{"formula": "substrate-free HfO2 film 5 cation layers thick, cut parallel to the (010) plane of the antipolar Pbca crystal", "case": "clean slab, indexed to a 10.0 × 5.2 × 5.0 Å bulk cell", "xc": "r2SCAN+rVV10", "remark": "this method missed its lab check", "Δd_1,2/d_bulk (cation layers counted from the surface, average of both surfaces) [%]": -4.2, "Δd_2,3/d_bulk (cation layers counted from the surface, average of both surfaces) [%]": 0.7}
{"formula": "slab model of the monoclinic ZrO2 (111) surface (P21/c, free-standing, 5 cation layers)", "case": "with 2 adsorbed H2O per face in a 49 Å² surface unit cell", "xc": "r2SCAN+rVV10", "remark": "not checked against measurements", "Δd_1,2/d_bulk (cation layers counted from the surface, average of both surfaces) [%]": 0.3, "Δd_2,3/d_bulk (cation layers counted from the surface, average of both surfaces) [%]": 0.2}
{"formula": "freestanding (100)-oriented tetragonal Hf0.5Zr0.5O2 (P42/nmc) thin film with a thickness of 8 cation layers", "case": "indices for lattice parameters 3.6, 3.6 and 5.2 Å, cation planes alternately Hf and Zr, ε_biaxial = -1.5%, pristine surfaces", "xc": "r2SCAN+rVV10", "remark": "this method missed its lab check; the film left that phase as it relaxed, and what it became depends on the search", "Δd_1,2/d_bulk (cation layers counted from the surface, average of both surfaces) [%]": -32.9, "Δd_2,3/d_bulk (cation layers counted from the surface, average of both surfaces) [%]": 35.8, "Δd_3,4/d_bulk (cation layers counted from the surface, average of both surfaces) [%]": -24.4, "Δd_4,5/d_bulk (cation layers counted from the surface, average of both surfaces) [%]": 29.5}